Computed values

With HSE06 hybrid DFT, we obtain for N on C's site next to N on C's site in 4H-SiC (P63mc) (in its lowest form at each charge) (remark: the pair may not be bound; its two charges lie on unlike sites or axes; it may have changed its form; a charge isn't stable at this strain; not checked against measurements) a transition level above the valence band top at +2% biaxial strain in the (001) plane (+1/0) of 2.146 eV and a transition level above the valence band top at +1% strain under uniaxial stress along [100] in the most favourable orientation (+1/0) of 2.649 eV.